YMg11Au [C2/m]
functional: DFT-r2SCAN
imaginary part of the interband dielectric function at 3 eV: 7.1
imaginary part of the interband dielectric function at 5 eV: 1.7

CaRuGe [P4/nmm, tetragonal]
functional: DFT-r2SCAN
imaginary part of the interband dielectric function at 0.5 eV: 2.4
imaginary part of the interband dielectric function at 0.75 eV: 12
imaginary part of the interband dielectric function at 1 eV: 28
imaginary part of the interband dielectric function at 1.25 eV: 31
imaginary part of the interband dielectric function at 1.5 eV: 23
imaginary part of the interband dielectric function at 2 eV: 15

Ca2PdPt3Zn4 [P-4m2]
functional: DFT-r2SCAN
imaginary part of the interband dielectric function at 0.5 eV: 49
imaginary part of the interband dielectric function at 0.75 eV: 51
imaginary part of the interband dielectric function at 1 eV: 43
imaginary part of the interband dielectric function at 1.25 eV: 30
imaginary part of the interband dielectric function at 1.5 eV: 28
imaginary part of the interband dielectric function at 2 eV: 19

SrIr [Cmcm, orthorhombic]
functional: DFT-r2SCAN
imaginary part of the interband dielectric function at 0.5 eV: 17
imaginary part of the interband dielectric function at 0.75 eV: 12
imaginary part of the interband dielectric function at 1 eV: 9.5
imaginary part of the interband dielectric function at 1.25 eV: 8.6
imaginary part of the interband dielectric function at 1.5 eV: 9.9
imaginary part of the interband dielectric function at 2 eV: 11

VRhGa2 [Fm-3m, cubic]
functional: DFT-r2SCAN
imaginary part of the interband dielectric function at 0.5 eV: 22
imaginary part of the interband dielectric function at 0.75 eV: 15
imaginary part of the interband dielectric function at 1 eV: 8.0
imaginary part of the interband dielectric function at 1.25 eV: 7.5
imaginary part of the interband dielectric function at 1.5 eV: 8.8
imaginary part of the interband dielectric function at 2 eV: 13

VW6Cr [Cmmm]
functional: DFT-r2SCAN
imaginary part of the interband dielectric function at 0.5 eV: 40
imaginary part of the interband dielectric function at 0.75 eV: 34
imaginary part of the interband dielectric function at 1 eV: 40
imaginary part of the interband dielectric function at 1.25 eV: 39
imaginary part of the interband dielectric function at 1.5 eV: 33
imaginary part of the interband dielectric function at 2 eV: 26

La2Ni4BiSb3 [P-4m2]
functional: DFT-r2SCAN
imaginary part of the interband dielectric function at 3 eV: 11
imaginary part of the interband dielectric function at 5 eV: 11

Sr3Pt2Ge4 [C2/m, monoclinic]
functional: DFT-r2SCAN
imaginary part of the interband dielectric function at 3 eV: 12
imaginary part of the interband dielectric function at 5 eV: 5.3

ScMnPd2 [Fm-3m, cubic]
functional: DFT-r2SCAN
imaginary part of the interband dielectric function at 0.5 eV: 39
imaginary part of the interband dielectric function at 0.75 eV: 9.2
imaginary part of the interband dielectric function at 1 eV: 4.1
imaginary part of the interband dielectric function at 1.25 eV: 3.1
imaginary part of the interband dielectric function at 1.5 eV: 3.2
imaginary part of the interband dielectric function at 2 eV: 4.8

Sr2Tc2Ge2N [C2/m, monoclinic]
functional: DFT-r2SCAN
imaginary part of the interband dielectric function at 3 eV: 12
imaginary part of the interband dielectric function at 5 eV: 4.9

Y2BiSb [I41/amd, tetragonal]
functional: r²SCAN+rVV10
imaginary part of the interband dielectric function at 3 eV: 12
imaginary part of the interband dielectric function at 5 eV: 8.9

Sc2IrGa [Fm-3m, cubic]
functional: DFT-r2SCAN
imaginary part of the interband dielectric function at 0.5 eV: 32
imaginary part of the interband dielectric function at 0.75 eV: 39
imaginary part of the interband dielectric function at 1 eV: 40
imaginary part of the interband dielectric function at 1.25 eV: 27
imaginary part of the interband dielectric function at 1.5 eV: 16
imaginary part of the interband dielectric function at 2 eV: 7.5

NbVP [P-62m, hexagonal]
functional: DFT-r2SCAN
imaginary part of the interband dielectric function at 0.5 eV: 89
imaginary part of the interband dielectric function at 0.75 eV: 61
imaginary part of the interband dielectric function at 1 eV: 42
imaginary part of the interband dielectric function at 1.25 eV: 35
imaginary part of the interband dielectric function at 1.5 eV: 44
imaginary part of the interband dielectric function at 2 eV: 34

Sr2AgO3 [Immm, orthorhombic]
functional: DFT-r2SCAN
imaginary part of the interband dielectric function at 3 eV: 1.2
imaginary part of the interband dielectric function at 5 eV: 2.3

ScRu2Ga [Fm-3m, cubic]
functional: DFT-r2SCAN
imaginary part of the interband dielectric function at 3 eV: 7.4
imaginary part of the interband dielectric function at 5 eV: 13

RhIr2Al8 [Immm]
functional: DFT-r2SCAN
imaginary part of the interband dielectric function at 0.5 eV: 42
imaginary part of the interband dielectric function at 0.75 eV: 35
imaginary part of the interband dielectric function at 1 eV: 29
imaginary part of the interband dielectric function at 1.25 eV: 25
imaginary part of the interband dielectric function at 1.5 eV: 21
imaginary part of the interband dielectric function at 2 eV: 15

Ti2WGa [P4/mmm]
functional: DFT-r2SCAN
imaginary part of the interband dielectric function at 3 eV: 19
imaginary part of the interband dielectric function at 5 eV: 15

La6CoRu [R-3]
functional: DFT-r2SCAN
imaginary part of the interband dielectric function at 0.5 eV: 70
imaginary part of the interband dielectric function at 0.75 eV: 43
imaginary part of the interband dielectric function at 1 eV: 42
imaginary part of the interband dielectric function at 1.25 eV: 36
imaginary part of the interband dielectric function at 1.5 eV: 28
imaginary part of the interband dielectric function at 2 eV: 20

CoRuGa2 [P4/mmm, tetragonal]
functional: DFT-r2SCAN
imaginary part of the interband dielectric function at 3 eV: 9.9
imaginary part of the interband dielectric function at 5 eV: 5.7

Ti3Rh2Ir [P4/mmm, tetragonal]
functional: DFT-r2SCAN
imaginary part of the interband dielectric function at 0.5 eV: 84
imaginary part of the interband dielectric function at 0.75 eV: 33
imaginary part of the interband dielectric function at 1 eV: 27
imaginary part of the interband dielectric function at 1.25 eV: 28
imaginary part of the interband dielectric function at 1.5 eV: 28
imaginary part of the interband dielectric function at 2 eV: 24

Ca2MgAu4Si3 [P-4m2, tetragonal]
functional: DFT-r2SCAN
imaginary part of the interband dielectric function at 3 eV: 13
imaginary part of the interband dielectric function at 5 eV: 5.9

ScIrPdGa [F-43m]
functional: DFT-r2SCAN
imaginary part of the interband dielectric function at 3 eV: 11
imaginary part of the interband dielectric function at 5 eV: 14

Ca2NiZn3Ge4 [P-4m2, tetragonal]
functional: DFT-r2SCAN
imaginary part of the interband dielectric function at 0.5 eV: 46
imaginary part of the interband dielectric function at 0.75 eV: 34
imaginary part of the interband dielectric function at 1 eV: 28
imaginary part of the interband dielectric function at 1.25 eV: 20
imaginary part of the interband dielectric function at 1.5 eV: 12
imaginary part of the interband dielectric function at 2 eV: 14

Ni3Al2 [Fdd2, orthorhombic]
functional: DFT-r2SCAN
imaginary part of the interband dielectric function at 0.5 eV: 92
imaginary part of the interband dielectric function at 0.75 eV: 50
imaginary part of the interband dielectric function at 1 eV: 33
imaginary part of the interband dielectric function at 1.25 eV: 22
imaginary part of the interband dielectric function at 1.5 eV: 19
imaginary part of the interband dielectric function at 2 eV: 17